First-principles data

Formula	Space group	Case	Method	Remark	Result	experimental value
bare (110)-oriented tantalum surface	-	ordered monolayer of the alkyne C8H6 (R-C≡CH → RCC* + ½ H2, R = phenyl), Γ = 5.21 molecules nm⁻², 2/cell	rev-vdW-DF2	-	mean number of bonds to the surface 6 per molecule; mean bond length from the molecule's C to the surface's Ta 2.24 Å	-
H-terminated 4H-SiC(0001) (one H per top Si) with 9.2 H per nm² replaced by Br	-	removal of one surface atom as CBr4(g), surface area of 0.98 nm² per cell	RPBE//r²SCAN+rVV10	not checked against measurements; a rebuilt layer, which a real surface needn't reach; an upper bound; on the hexagonally stacked one of this polytype's two terraces	removal energy (at the easiest site found, with any ligands taken from the surface) 6.02 eV	-
Ni(CH₂CHCH₂)₂* → Ni(CH₂CHCH₂)* + CH₂CHCH₂* on Si-terminated NiSi₂(111) with 5.2 CH₂CHCH₂ nm⁻² preadsorbed	-	in-plane cell area 1.15 nm²	r²SCAN+rVV10//rev-vdW-DF2	the same calculation in rev-vdW-DF2 missed its lab check on clean surfaces' barriers; the surface itself rearranges; it may split as it lands; the layer has a lower arrangement that the search missed; the layer rearranges into a higher form than its reference, and a lower one may exist; the search may have missed a lower arrangement of the layer	activation barrier from the adsorbed reactant 0.61 eV	-
glassy In₂O₃	-	O atom (bonded to 3 In; 3.18 Å from the defect) at an O vacancy with one H 3.3 Å away (charge -1; as H on metal; the missing O was bonded to 3 In; the metals nearest to the vacant site are In at 1.4 Å, In at 1.9 Å, In at 2.3 Å, In at 3.1 Å and In at 3.8 Å)	DFT-r2SCAN	such values missed their lab check; a learned potential made the glass; metals trap two of the electrons, and in HSE06 such forms are almost never as stable as charge +1	quadrupole coupling C_Q of ¹⁷O 4.50 MHz; field-gradient asymmetry η 0.46	-
SiH₂OC(CF₃)(CHC(CF₃)(O))/Ir(100)	-	-	optB88-vdW//rev-vdW-DF2	the same calculation in rev-vdW-DF2 missed its lab check	formation energy (against H2O(g), CH4(g), SiH4(g), HF(g) and H2(g)) 5.86 eV	-
manganese diffusion along the (101̄1)[12̄10] symmetric tilt grain boundary in hexagonal close-packed ruthenium	-	-	DFT-r2SCAN	this method missed its lab check	segregation energy from its most stable site in bulk Ru (negative if bound) -0.24 eV	-
MoF₆ adsorbed at 6.5 CH₃ nm⁻² precoverage on the Si-terminated tetragonal MoSi₂(112) surface	-	in-plane cell area 1.24 nm²	optB88-vdW//rev-vdW-DF2	the same calculation in rev-vdW-DF2 missed its lab check on clean surfaces; the surface itself rearranges; the layer rearranges into a higher form than its reference, and a lower one may exist; a ligand has nearly left the adsorbed molecule; the layer has a lower arrangement that the search missed; may include a further rebuilding of the surface	change in adsorption energy from the clean surface (positive if weaker) 1.51 eV	-
hexagonal niobium disilicide	P6₂22	bound H–vacancy pair, with the vacancy on the Si site,	r²SCAN+rVV10 on rescaled r²SCAN geometries	not checked against measurements	log10 of the vacancies per host atom needed to trap half of the H (100 °C) -12.7; log10 of the vacancies per host atom needed to trap half of the H (400 °C) -7.3; log10 of the vacancies per host atom needed to trap half of the H (800 °C) -4.8	-
hydroxylated α-Al₂O₃(11̄02) (4.1 terminal OH/nm², 4.1 bridging OH/nm²)	-	C atom (in C2H6Al; bonded to 3 H and Al, and to Al of the surface) of reacted AlMe3 (split into C2H6Al (on Al and O) and CH3 (on Al)), coverage 0.82 × 10¹⁴ cm⁻²	r²SCAN ΔSCF on r²SCAN+rVV10 geometries	its lab check passed, but had no case like this; other products may be lower	core-level C 1s binding energy (from the vacuum level of the adsorbate-free surface, calibrated to one measured line) 288.79 eV	-
(0001)-oriented wurtzite AlN between short-circuited titanium-terminated TiN(111) electrodes	-	8 cation planes thick, rock-salt TiN strained to fit the film, abrupt single-domain model, with 1/3 N removed for each outermost cation at its top interface, polarized toward the top interface	r²SCAN+rVV10	not checked against measurements; sensitive to spin	electric displacement field in the film's middle 134.3 μC/cm²	-
monoclinic hafnia	P2₁/c	magnesium-titanium pair (MgHf–TiHf), ground-state configuration in each charge state	DFT-HSE06	the pair may not be bound; not checked against measurements	relaxation volume (charge -3, Fermi level at the valence band top) 1.6 Å³; relaxation volume (charge -3, Fermi level at the conduction band bottom) 1.4 Å³	-
reaction Al(CH3)3* → Al(CH3)2* + CH3* on Al-terminated RuAl(100) precovered with 3.1 (Cp) per nm²	-	in-plane cell area 1.61 nm²	rev-vdW-DF2	this method missed its lab check on clean surfaces' barriers; the barrier may be far too high, as the path may not begin at the reactant's lowest pose	activation barrier from the adsorbed reactant 1.60 eV; energy of the transition state relative to the gas-phase reactant 0.94 eV	-
α-gallium(III) nitride	-	beryllium-vacancy pair (BeGa–VN), charge 0, atom: Ga with 3 N at 1.96 Å, 1.9 Å from the defect	PBEsol ΔSCF on r²SCAN geometries	such values missed their lab check, which had only other elements	core-level Ga 2p binding-energy shift (relative to the perfect crystal) 0.12 eV	-
InGaZnO₄ in the R3m structure with 11.1% Ta occupancy of the Zn positions (dopant density 1.4×10²¹ cm⁻³)	-	crystalline, separate Ga and Zn layers, periodic dopants (q = 0, site sym. m), undoped r2SCAN cell, w/o SOC	TASK on r²SCAN geometries	not checked against measurements; another form is close in energy, and other methods may prefer it	Fermi level above the conduction band edge (undoped host with as many electrons in rigid bands) 1.793 eV; density of states at the Fermi level (undoped host with as many electrons in rigid bands) 3.1e+21 per eV per cm³	-
zinc-blende ZnS(110) slab bearing two intact H₂S, one SH and one H for every three surface Zn atoms	-	band of the umbrella of CH3 bonded to Si (3 modes per cell) at the reacting site after the step S-H* + SiMe3(NMe2) → S-SiMe3* + HNMe2, in-plane cell area of 1.2 nm²	r²SCAN+rVV10	not checked against measurements; the product may have lower forms	infrared intensity (per cell, field normal to the surface) 12 km/mol	-
perovskite-type KTaO₃ in which niobium replaces 2 of the tantalum atoms in 8 formula units	-	one special quasirandom structure, stress-free, monoclinic Cm	r²SCAN+rVV10	not checked against measurements	mean bond length of K 2.818 Å; shortest bond of K 2.789 Å; effective coordination number of K 12.0; largest displacement of K from its ideal site 0.03 Å; mean bond length of Nb 1.980 Å; shortest bond of Nb 1.890 Å	-
a shorted capacitor of polar (Pca21) Hf0.5Zr0.5O2 (111) between Pt(111) electrodes	-	6 cation planes thick, ordered alloy, fcc Pt strained to fit the film, abrupt single-domain model, polarization counted from cubic fluorite, with 1 O removed for each outermost cation at its top interface, polarized away from the top interface, planes counted from the interface that the polarization points away from	r²SCAN+rVV10	not checked against measurements	mean cation Bader charge in cation plane 1 2.32 e; mean cation Bader charge in cation plane 2 2.67 e; mean cation Bader charge in cation plane 3 2.67 e; mean cation Bader charge in cation plane 4 2.67 e; mean cation Bader charge in cation plane 5 2.67 e; mean cation Bader charge in cation plane 6 2.57 e	-
CuAu-type In₀.₅Ga₀.₅As	-	tantalum at the gallium position (TaGa), total magnetic moment 0 μB for q = +2 and 1 μB for q = +1	DFT-r2SCAN	such values missed their lab check	relaxation energy (charge +2, from the geometry of charge +1) 0.11 eV; Huang Rhys factor (charge +2, from the geometry of charge +1) 5.2; effective phonon energy (charge +2, along the +2/+1 configuration coordinate) 19 meV; relaxation energy (charge +1, from the geometry of charge +2) 0.11 eV; Huang Rhys factor (charge +1, from the geometry of charge +2) 5.2; effective phonon energy (charge +1, along the +2/+1 configuration coordinate) 20 meV	-
a shorted capacitor of polar (Pca21) Hf0.5Zr0.5O2 (111) between Ru(0001) electrodes	-	6 cation planes thick, ordered alloy, hcp Ru strained to fit the film, abrupt single-domain model, polarization counted from cubic fluorite, with Mo in place of the metal of the electrode's first plane at its top interface, polarized toward the top interface, at the interface that the polarization points toward	r²SCAN+rVV10	not checked against measurements	areal density of contacts from the film's Hf to the electrode's Mo 17.7 per nm²; shortest length of contacts from the film's Hf to the electrode's Mo 2.92 Å; mean length of contacts from the film's Hf to the electrode's Mo 3.29 Å	-
aqueous cleavage of the Y-O bond of Y(OH)₂(H₂O)-OSi(OH)₃ (a cluster model of a silicate of Y) by water	-	pure-water hydrolysis, 3 explicit water molecules added	ωB97M-V/C-PCM//B3LYP-D4	this method missed its lab check; the change with temperature is unreliable; the metal has fewer neighbors than in many solids, so may react far more easily than its film; the metal may hold too few waters; ωB97M-V's barriers on metals are below measured ones; forms with a further bridge, which can be much lower, were left out	log10 of the Eyring rate per bond in s⁻¹ (80 °C, in pure water) 7.2; log10 of the Eyring rate per bond in s⁻¹ (160 °C, in pure water) 8.3	-
cubic purple gold	Fm3̄m	unsupported Ø 0.48 nm nanowire with [100] axial orientation, made, 6 atoms per unit cell, composition Al₄Au₂	PBEsol + non-self-consistent spin-orbit coupling on rescaled r²SCAN geometries	-	calculated band gap 0.07 eV	undoped AuAl2 (Fm-3m): band gap = 0 eV (a metal, no gap)
an O vacancy near the interface of SiO2 on GaN(1-100)	-	1.5 Å into the amorphous SiO2 from interface 1, at a site bonded to 2 Si	HISS	one site in one model; the defect moves or rebonds away from this site; the same calculation in HSE06 missed its lab check	transition level above valence band of GaN (+2/0) 3.13 eV	-
Nb4N3	I4/mmm	Ni migration by the vacancy mechanism, on Nb's site, paired with a vacancy of Nb	DFT-r2SCAN	this method missed its lab check; a lower path may be missing	activation energy of diffusion at a fixed vacancy concentration 3.20 eV	-
2H-tungsten disulphide	P6₃/mmc	chlorine-niobium pair (ClS–NbW), 2H polytype, at the measured lattice, charge 0, atom: Nb with 5 S at 2.43 to 2.44 Å and 1 Cl at 2.50 Å, part of the defect	r²SCAN ΔSCF	such values missed their lab check, which had only other elements	core-level Nb 3d binding-energy shift (relative to Nb on W's site at charge -1) 0.70 eV; initial-state part of the Nb 3d shift (relative to Nb on W's site at charge -1) 0.73 eV; final-state (screening) part of the Nb 3d shift (relative to Nb on W's site at charge -1) -0.03 eV	-
α-cristobalite SiO₂(101) surface with 4.9 single silanol groups/nm²	-	reaction O-H* + Ti(C5Me5)(OMe)3 → O-Ti(C5Me5)(OMe)2* + MeOH (first ligand exchange), in-plane supercell area of 1.63 nm²	r²SCAN+rVV10	not checked against measurements	adsorption energy before reaction (negative if bound) -1.32 eV; reaction energy (from the separated reactants to the separated products) -1.07 eV; reaction energy (from the separated reactants to the separated products, at the best site found) -1.20 eV; reaction energy (from the separated reactants to the adsorbed products, before desorption) -1.66 eV; desorption energy of the gaseous product 0.59 eV	-
C-type yttria	-	germanium-nitrogen pair (GeY–NO), charge +3, spin 1/2, on the Y site with 6 O at a mean 2.28 Å, about C1 symmetry, nucleus: Y with 6 O at 2.20 to 2.42 Å, 3.27 Å from the atom with the most spin	DD-PBE0 on HSE06 geometries	the isotropic part lacks core polarization	isotropic ⁸⁹Y hyperfine coupling a -5.72 MHz; axial ⁸⁹Y hyperfine coupling b (A∥ = a + 2b) -0.76 MHz	-
gaseous NiH	-	name: nickel monohydride	G0W0@ωB97X-D3(BJ)//ωB97X-D3(BJ)	not checked against measurements	binding energy of occupied level 1 (counted from the highest, with levels of like energy grouped) 7.9 eV; binding energy of occupied level 2 (counted from the highest, with levels of like energy grouped) 8.7 eV; binding energy of occupied level 3 (counted from the highest, with levels of like energy grouped) 9.4 eV; binding energy of occupied level 4 (counted from the highest, with levels of like energy grouped) 10.3 eV; binding energy of occupied level 5 (counted from the highest, with levels of like energy grouped) 11.0 eV; binding energy of occupied level 6 (counted from the highest, with levels of like energy grouped) 11.0 eV	-
clean wurtzite ZnO(101̄0) surface	-	reaction WF5* → WF4* + F* (further dissociation; following WF6 → WF5* + F*; the grafted W is bonded to one O of the surface), A = 1.34 nm² per surface cell	RPBE//r²SCAN+rVV10	not checked against measurements	activation barrier (largest rise from a minimum to a saddle) 0.65 eV; reverse barrier (largest rise from a minimum to a saddle) 0.59 eV	-
Cu(cyclo[CCHCHCHCH])(P(CH3)3) adsorbed on Al/Cu-terminated θ-CuAl2(101)	-	-	rev-vdW-DF2	-	net Bader charge on the adsorbate -0.95 e; work function change on adsorption (one adsorbate per 1.88 nm²) -0.73 eV; highest harmonic wavenumber of the adsorbate 3121 cm-1	-
Ge–Ge bond cleavage in the SiGe cluster model Ge(SiH₃)₂(OH)-GeH₃ by OH⁻ in aqueous solution	-	1 M etchant, 3 more waters treated explicitly, associative channel	r²SCAN-D4/SMD//B3LYP-D4	this method missed its lab check; ωB97M-V's barriers for Ge and SiGe are far above those from measured etch rates	Gibbs energy barrier at 25 °C (largest rise from the reactants or any minimum reached first) 69.2 kJ/mol; log10 of the Eyring rate per bond in s⁻¹ (25 °C, 1 mol/L of etchant) 0.7	-
surface reaction CH₃F_ads → CH₃_ads + F_ads on HfN(100), Hf/N termination	-	-	optB88-vdW//rev-vdW-DF2	the same calculation in rev-vdW-DF2 missed its lab check; a structure isn't fully relaxed	activation barrier from the adsorbed reactant 0.28 eV; energy of the transition state relative to the gas-phase reactant -0.27 eV	-
the aqueous cleavage of the Sn-O bond of Sn(CH3)(OH)2-OSn(OH)2CH3 (a cluster model of a tin-oxo resist) by two HF	-	3 further explicit waters, etchant at 1 mol/L, its parts already together, a path on which the metal first binds the new group	r²SCAN-D4/SMD//B3LYP-D4	this method missed its lab check; the metal has fewer neighbors than in many solids, so may react far more easily than its film; the metal may hold too few waters; ωB97M-V's barriers on metals are below measured ones; forms with a further bridge, which can be much lower, were left out	log10 of the Eyring rate per bond in s⁻¹ (25 °C, 1 mol/L of preassociated etchant) 6.3	-